HSE06 predicts that a neutral Pd vacancy (site 3 of 4) in BaPd8P2 in C2/m (33-atom cell) has a density of states within about 0.4 eV of the Fermi level of 0.308 states/eV per atom.

PBEsol predicts that Ga4BP5 in R3m has a transverse speed of sound in a polycrystal of 3.798 km/s and an elastic Debye temperature of 475.4 K.

vdW-DF gives monoclinic Sr3LaPd4As4 in C2/m (remark: doubtful) a density of states within about 0.4 eV of the Fermi level of 0.485 states/eV per atom.

SevenNet-l3i5 (machine-learned potential) predicts that hexagonal LiBa2CuP2 in P-6m2 has a bulk modulus of 50 GPa.

PBEsol gives monoclinic La6PAs5 in C2/m a volume of 28.2 Å³/atom.

r2SCAN+D3(BJ) gives a freestanding sheet of orthorhombic Pd2S3 in Pmmn (1L) a formation energy of -0.31 eV/atom.

HSE06 predicts that the Al(Ge) defect (site 5 of 5) in triclinic Sn3Ge5SeTe7 in P1 (1 out of 10) (remark: doubtful: it includes the strain energy of another functional's geometry) has a substitution energy of -0.14 eV.

PBEsol gives the neutral V(O) defect (site 2 of 2) in monoclinic KNa2PO3S in Cm (32-atom cell, μi = μi(pure element)) a formation energy of 4.62 eV.

r²SCAN predicts that trigonal Ti9Al3C2N in P-3m1 has a density of states within about 0.4 eV of the Fermi level of 0.769 states/eV per atom and an energy of mixing from Ti3AlN and Ti3AlC in the Pm-3m structure of -0.589 meV/atom.

BEEF-vdW gives the neutral Ge(Sn) defect (site 2 of 3) in orthorhombic ordered Sn0.375Ge0.25Si0.375 in Pmm2 (32-atom cell, μi = μi(pure element)) a formation energy of -0.16 eV.

r2SCAN+SOC gives the Pb(Ta) defect (site 2 of 3) in trigonal Ta3Nb3W2C4 in P3m1 (1 out of 12) a substitution energy of 4.41 eV.

HSE06 gives the (010) face of monoclinic yttrium zirconate in C2/m (film thickness 9.4 Å) a computed band gap of 5.12 eV.

PBEsol gives a neutral Sn vacancy in CdSnGeO5 in C2/c (32-atom cell) a net spin moment of the cell of 4 μB and a largest spin moment on one atom of 0.776 μB.

r2SCAN+rVV10 gives the Cr(Ge) defect in monoclinic CuInGeO4 in Cc (1 out of 4) a net spin moment of the cell of 2 μB.

PBEsol predicts that the Mn(Ni) defect in monoclinic YRh2NiB in P2/m (1 out of 6) has a substitution energy of 1.03 eV.

HISS gives MgScRhPd in F-43m a computed band gap of 0.00 eV.